Calculated properties

r2SCAN meta-GGA gives ScSe2Tl [R-3m, rhombohedral] (uniaxial strain ∥ [0001]: -1.2%) a strain energy per atom of 0.892 meV/atom and a uniaxial normal stress (compression negative) of -0.856 GPa.

GFN1-xTB (tight binding) predicts that MoS4W [P-6m2, hexagonal] (uniaxial strain ∥ [0001]: +3.6%) has a strain energy per atom of 4.699 meV/atom and a uniaxial normal stress (compression negative) of 2.150 GPa.